[CCSD(T)//ωB97X-D3(BJ)] gas-phase dissociative electron attachment e⁻ + GeMe(NH2)2 → Ge(NH2)2 + CH3⁻ (remark: not checked against measurements): thermodynamic threshold energy at 0 K = 0.95 eV
[r2SCAN-D4//ωB97X-D3(BJ)] gaseous ScH, name: scandium monohydride (remark: not checked against measurements; a ground state's spin is unsure): first adiabatic ionization energy = 6.34 eV, EA (vertical) = 0.63 eV, AEA = 0.71 eV
[r2SCAN + dilute-defect thermodynamics] Al2Ca (Fd-3m), 0.2 at.% excess Ca (remark: this method missed its lab check on diffusion in compounds; a lower path may exist): Q_eff (300 °C, Ca interstitial, formation + migration) = 3.89 eV
[r2SCAN] amorphous oxide with a metal composition of In:Ga:Zn = 10:1:1, In atom (bonded to 6 O; 3.85 Å from the defect) at interstitial H (charge -1; as a hydroxyl; nearest metals In at 2.6 Å, In at 2.6 Å, In at 2.6 Å, In at 2.7 Å and In at 3.4 Å) (remark: not checked against measurements; a learned potential made the glass; it may ionize in a larger cell; metals trap two of the electrons, and in HSE06 such forms are almost never as stable as charge +1; without the cell's charged background, about 0.2 eV higher per unit of positive charge; with the core hole its sign may differ): initial-state In 1s core-level shift (CLS) from the mean In binding energy in the defect-free film = -0.40 eV, initial-state chemical shift of the In 1s XPS binding energy from the same atom's defect-free value = -0.07 eV
[a mean-field microkinetic model on rev-vdW-DF2 (worse than guessing on published processes)] Al3Ti-on-Al3Ti(110) thermal ALD (Al-terminated starting surface, TiCl4 pulse, then AlCl3 pulse, then H2 pulse), doses: 10 Pa for 2 s then 100 Pa for 10 s then 100 Pa for 10 s, with 5 s purges (remark: this model missed its lab check; saturation is unsure, as dense layers rebuild the surface; no growth of Al3Ti; that may be false, as this functional puts deposition too far uphill; the outcome rests on a by-product's vapour pressure, which is very unsure): net Al loading per cycle at T = 200 °C = -0.059 atoms/nm², net Ti loading per cycle at T = 200 °C = -0.020 atoms/nm²
[RPBE] SrGa2 (P6/mmm): lattice constant a = 4.420 Å, unit-cell parameter c = 4.864 Å [lab value: a = 4.344, c = 4.732 Å (AlB2 type)]
[HSE06 ΔSCF on r2SCAN geometries] a-InGaZnO4 at a low density of 5.53 g/cm³, Ga atom (neighbours O at 1.82, 1.83, 1.83 and 1.86 Å; nearest metal Zn at 3.08 Å), defect-free, quenched sample 3 (remark: not checked against measurements; a learned potential made the glass): ΔE_B(Ga 2p) with respect to the pristine-film Ga average = -0.29 eV
[LAK on r2SCAN geometries] amorphous GaZnO_x (Ga/Zn = 5/1), Ga atom (neighbours O at 1.80, 1.83 and 1.89 Å; nearest metal Ga at 2.74 Å; 1.8 Å from the defect) with the most spin in its sphere at an O vacancy holding one H (charge 0; as H on metal; the missing O was bonded to 3 Ga; nearest metals Ga at 1.6 Å, Ga at 1.8 Å, Ga at 2.0 Å, Ga at 3.5 Å and Ga at 3.5 Å) (remark: a learned potential made the glass; the structure isn't a minimum in HSE06; this form is never the stable one in HSE06): s-projected atomic spin population (PAW sphere) = 0.080 electrons, p component of the local spin magnetization in the PAW sphere = 0.108 electrons, on-site d spin population (PAW sphere) = 0.010 electrons
[r2SCAN+rVV10] (001)-oriented polar orthorhombic Hf0.5Zr0.5O2 (space group Pca2_1) between short-circuited titanium-terminated TiN(111) electrodes, 8 cation planes thick, ordered alloy, rock-salt TiN strained to fit the film, abrupt single-domain model, polarization counted from cubic fluorite, polarized from bottom to top, with one O vacancy between cation planes 1 and 2 from the bottom, on a site that is fourfold in the bulk, one per 79 Å², neutral cell (remark: not checked against measurements; the film became distorted at an interface): shortest vacancy–Zr distance after geometry optimization = 2.08 Å, shortest vacancy–O distance after geometry optimization = 2.42 Å, shortest vacancy–Hf distance after geometry optimization = 2.19 Å
[LAK ΔSCF on r2SCAN geometries] orthorhombic Hf0.5Zr0.5O2 between TiN(111) electrodes with 5.6 more O per nm², N atom (bonded to 6 Ti at 2.04 to 2.10 Å; 3.0 Å from the defect's centre; 1.1 Å into the electrode from the electrode's outer plane that the polarization points towards) at O on N's site (1.1 Å into the electrode from the electrode's outer plane that the polarization points towards) in a stack (remark: atoms' shifts narrowly missed their lab check; one small model of the interface; the oxide has a head-to-head domain wall): N 1s BE shift vs. the same atom without the defect = 0.21 eV
[HSE06 ΔSCF on r2SCAN+rVV10 geometries] (101) face of alpha-cristobalite SiO2 carrying 4.9 hydroxyls per square nanometre as single silanols, C atom (bonded to 3 H and C; one of 2 alike) of intact adsorbed Mg(EtCp)2, coverage 0.61 per nm² (remark: not checked against measurements): core-level C 1s binding-energy shift (relative to C bonded to 3 H and C in gaseous Mg(EtCp)2) = -0.90 eV
[LAK on r2SCAN geometries] amorphous oxide with a metal composition of In:Ga:Zn = 5:1:6, In atom (bonded to 4 O; 2.20 Å from the defect) at an O vacancy (charge +2; the missing O was bonded to 2 In and 2 Zn; nearest metals In at 2.2 Å, Zn at 2.2 Å, Zn at 2.2 Å, In at 2.3 Å and Zn at 3.6 Å) (remark: such values missed their lab check, which had only other elements; a learned potential made the glass; includes a lasting rearrangement of the glass): ¹¹⁵In NMR quadrupolar coupling parameter C_Q = -317 MHz
[DD-r2SCAN] monoclinic hafnia (P2_1/c), P_Hf, net spin 1 μB at charge 0 and 0 μB at charge -1 (remark: one charge is never the lowest (negative U); such barriers missed their lab check, and real ones can be far lower): classical barrier for electron capture at charge state 0 (configuration-coordinate diagram) = 0.63 eV, Marcus electron-capture barrier, q = 0 = 0.68 eV
[r2SCAN-D4//PBE0-D3(BJ)] the gas-phase reaction SnCl3(NEtMe) → SnCl2(NEtMe) + Cl: bond dissociation enthalpy (BDE) at 298 K = 309.9 kJ/mol
[transition-state theory with Eckart tunneling on PBE0-D3(BJ)//ωB97X-D3(BJ)] vapor-phase SiCl2 insertion into a bond of BCl3 producing BCl2SiCl3 (remark: the same calculation in ωB97M-V missed its lab check on rates; may be far slower at low pressure): common logarithm of the high-pressure limiting rate coefficient in cm³ molecule⁻¹ s⁻¹ at 100 °C = -13.3, common logarithm of the high-pressure limiting rate coefficient in cm³ molecule⁻¹ s⁻¹ at 200 °C = -13.5, common logarithm of the high-pressure limiting rate coefficient in cm³ molecule⁻¹ s⁻¹ at 300 °C = -13.6, common logarithm of the high-pressure limiting rate coefficient in cm³ molecule⁻¹ s⁻¹ at 400 °C = -13.6
[CCSD(T)//ωB97X-D3(BJ)] splitting of a free PO2H molecule into neutral PO2 and H fragments (remark: not checked against measurements): BDE(0 K) = 3.44 eV
[RPBE//rev-vdW-DF2] dissociation of adsorbed CH3CH into adsorbed CH2CH and H on Mo(321): forward barrier E_a,fwd, referenced to the adsorbed reactant = 0.04 eV
[r2SCAN+rVV10] La-doped wurtzite AlN with La on 8.33% of cation sites, (0001) film at -3% biaxial strain, one quasi-random Al44La4N48 cell (remark: not checked against measurements): a = 3.084 Å, c lattice parameter = 5.171 Å
[rev-vdW-DF2//r2SCAN+rVV10] a-Si3N4 surface bearing 4.3 NH2 groups and 4.3 NH groups per nm², reaction N-H* + Ta(NtBu)(NMe2)3 → N-Ta(NHtBu)(NMe2)3* (Ta(NtBu)(NMe2)3 = (tert-butylimido)tris(dimethylamido)tantalum), 1.16 nm² cell (remark: r2SCAN+rVV10 missed its lab check on barriers; crowded by its periodic images; its edge-sharing tetrahedra may be unusually reactive; one patch of a glass that a learned potential made; the slab has a lower form): E_TS − E_IS, with the adsorbed state as initial state (IS) = 0.69 eV
[HSE06 + transition-state theory with r2SCAN prefactors] V_O in a-In-Ga-Zn-O (In:Ga:Zn = 1:1:2), mean over samples (remark: a learned potential made the glass; not checked against measurements): log₁₀ D_q (cm² s⁻¹), q = +2, at 100 °C = -18.2, log₁₀ D_q (cm² s⁻¹), q = +2, at 200 °C = -14.7, log₁₀ D_q (cm² s⁻¹), q = +2, at 300 °C = -12.4, log₁₀ D_q (cm² s⁻¹), q = +2, at 400 °C = -10.8
[r2SCAN] interstitial N in a stack of amorphous Al2O3 between Mo(110) electrodes, 1.3 Å from the electrode's outer plane at interface 1, 8.9×10¹³ per cm² (remark: one site in one model): Bader charge transfer from defect to electrode, in electrons gained by the electrode = -1.02, nearest-neighbor distance of the N atom, to Al = 1.93 Å, charge state of the N atom by Bader charge partitioning = -1.96 e
[PBE0-D3(BJ)//ωB97X-D3(BJ)] the gas-phase dissociative electron attachment e⁻ + GeFCl2 → GeFCl⁻ + Cl (remark: not checked against measurements): thermodynamic threshold energy at 0 K = 0.73 eV
[rev-vdW-DF2] 4-layer stack of BN in Ab Bc Ca Ab stacking, sites lettered from the bottom, anions in capitals (remark: not checked against measurements): difference in mean electrostatic potential at the atomic sites (layer 2 minus layer 1, counted from the bottom) = 162.6 mV, difference in mean electrostatic potential at the atomic sites (layer 3 minus layer 2, counted from the bottom) = 141.3 mV, difference in mean electrostatic potential at the atomic sites (layer 4 minus layer 3, counted from the bottom) = 108.0 mV
[HSE06] 4H-silicon carbide, (P_Si–H_i) defect complex, 4H polytype, charge +1, spin 1/2, on the hexagonal site of Si, about C3v symmetry, nucleus: C with 1 H at 1.09 Å and 3 Si at 1.86 Å, 2.84 Å from the atom with the most spin (remark: this charge is never the stable one): isotropic ¹³C hyperfine coupling constant = 25.2 MHz, ¹³C anisotropic hyperfine parameter b (A∥ = a + 2b) = 6.78 MHz, spin density integrated over the atom's Voronoi cell = 0.047 electrons, s-projected spin magnetization within the atom's PAW sphere = 0.005 electrons, integrated p spin density inside the atomic PAW sphere = 0.037 electrons
[CCSD(T)//ωB97X-D3(BJ)] the gas-phase reaction HCl + SiH(NH2)3 → H2 + SiCl(NH2)3, second reactant: a molecular model of a hydride on nitride; surface modeled: silicon nitride (remark: not checked against measurements): enthalpy of the singlet transition state relative to the separated reactants at 298 K = 97.4 kJ/mol
[r2SCAN ΔSCF on r2SCAN+rVV10 geometries] hydroxylated tetragonal SrTiO3(001), SrO-ended, with 3.3 OH that bridge two Sr and 3.3 lattice OH per nm², surface Sr atom (bonded to 8 O; 1.6 Å below the surface's top heavy atom; one of 8 alike) (remark: its lab check passed, but had no case like this; the real surface's full reconstruction is left out; the surface is metastable, as it has a lower form; its calibration, in a metal, may not carry over): Sr 3d5/2 core ionization energy (vacuum-level reference, calibrated using one measured peak) = 136.70 eV
[ωB97M-V//r2SCAN+rVV10] (100)-oriented HfF4 surface, reaction HfBr2* + 2 F* → Hf vacancy + HfF2Br2(g) at a top Hf atom (originally bonded to 6 F), 1.52 nm² cell (remark: not checked against measurements; a state may be metastable): energy required for desorption of the etch product = 3.49 eV
[PBEsol (partly with r2SCAN force constants) + T-matrix and Boltzmann transport] monoclinic gallium(III) oxide, Pt_Ga, octahedral Ga site, charge +1, no free-carrier scattering, 1e20 defects/cm³ (remark: the same calculation in r2SCAN missed its lab check on dopants that give free carriers; the defect's scattering is probably a little low; the longest shear waves are probably too slow): average rate of phonon scattering by defects at 1 THz = 0.48 ns⁻¹
[PBEsol] otherwise H-terminated Ge(110), band of the twist of SiH2 bonded to Ge and Si (mixed with the rock of SiH3 bonded to Si; one mode per cell) at the reacting site after the step Si2H6(g) → Si2H5* + H* (at two bonded surface atoms (bare Ge and bare Ge)), 1.4 nm² cell (remark: not checked against measurements; the product may have lower forms): absolute IR intensity A per cell (E-field perpendicular to the surface) = 1.2 km/mol
[HSE06-D3(BJ)//r2SCAN+rVV10 with a CCSD(T) cluster correction] Si(100)-(2×1), with one Cl on each dimer atom, etch step (*Si)2(*SiCl)Si• + HBr(g) → (*Si)2(*SiCl)SiBr + H(g) (the dangling bond taking Br from HBr), 1.18 nm² cell (remark: not checked against measurements): E_ads before reaction (negative = bound) = -0.26 eV, reaction energy from the separated reactants to the separated products = 0.26 eV, energy of reaction from the isolated reactants to the adsorbed products, without desorption = 0.24 eV, energy of the desorbed gaseous product relative to its adsorbed state = 0.02 eV
[r2SCAN+rVV10] W4 cluster on Ru(0001), lowest heaped or upright form: smallest W-W separation within the cluster = 2.44 Å, shortest interatomic distance to Ru in the surface = 2.45 Å, q_B(cluster) = 1.38 e, net Hirshfeld spin moment of the cluster = 0.0 μ_B, E_adh (vs. isolated cluster at its as-adsorbed geometry, positive if bound) = 15.64 eV
[HSE06] aluminum nitride, V_Al, charge -1, spin 1, about Cs symmetry, nucleus: Al with 4 N at 1.87 to 1.90 Å, 1.87 Å from the atom with the most spin: ²⁷Al quadrupolar coupling constant = 3.85 MHz, η = 0.15, spin density integrated over the atom's Voronoi cell = 0.001 electrons, s-projected spin magnetization within the atom's PAW sphere = -0.003 electrons, integrated p spin density inside the atomic PAW sphere = -0.005 electrons, integrated d spin density inside the atomic PAW sphere = 0.004 electrons